Simulation summary

[DFT (r2SCAN)] Sc17B36Te in R-3m, (10-11) facet: E_surf = 2.4 J/m2
[DFT (r2SCAN)] PdSi26C27 in F-43m, (1 0 0) facet: E_surf = 3.3 J/m2
[DFT (r2SCAN)] BaPd3In2 in P6/mmm, (30-31) facet: E_surf = 1.0 J/m2
[DFT (r2SCAN)] KAlTe2 in I4/mcm, (1 1 0) facet: E_surf = 0.2 J/m2